Computed values

r²SCAN+rVV10//rev-vdW-DF2 gives the dissociation of adsorbed Al(C2H5)3 into adsorbed Al(C2H5)2 and C2H5 on the Al/Sc-terminated Al3Sc(111) surface bearing 6.9 Br atoms per nm² (1.16 nm² of surface per periodic cell) (remark: the same calculation in rev-vdW-DF2 missed its lab check on clean surfaces' barriers; it binds differently on the clean surface) a difference in gas-referenced transition-state energy between the covered and clean surfaces (covered − clean) of 1.68 eV.

r2SCAN meta-GGA gives the Co_Cu-B_i pair in copper (Cu) (space group Fm-3m) (108-site supercell, pair separation 3.06 Å, 3 common host neighbors, B coordinated by 6 Cu) a nearest B–Cu separation of 1.94 Å.